| Compound | Symmetry | Functional | Remark | Formation enthalpy [eV/atom] |
|---|---|---|---|---|
| MgCd2Te3 | Cc | vdW-DF-C09 | doubtful: it includes the strain energy of another functional's geometry | -0.47 |
| CaMg2Pt | Cmcm | GGA-PBEsol | - | -0.61 |
| CuCrSnSe4 | Imma | MACE-MPA-0 (machine-learned potential) | - | -0.41 |
| MgCrMn2B4 | Pmmm | RPA@r2SCAN | - | -0.32 |